Simulation summary

amorphous InGaZnO4 (cooled at 270 K/ps), O atom (bonded to 1 In, 1 Ga and 2 Zn at 1.87 to 2.39 Å), defect-free, quenched sample 2 by LAK on r²SCAN geometries (remark: such values missed their lab check; a learned potential made the glass) => ¹⁷O quadrupolar coupling constant C_Q 1.60 MHz
methylated amorphous SiO2 (a model of SiOCH), with 2.8 Si-CH3 and 1.4 OH per nm², carrying the product of C-H* + RuO4 → C-(RuO4·H)*, H2 adsorbed, 1.45 nm² cell by HSE06-D3(BJ)//r²SCAN+rVV10 (remark: not checked against measurements; one patch of a glass that a learned potential made; the slab may have a lower form) => adsorption energy of the intact molecule, negative when bound -0.09 eV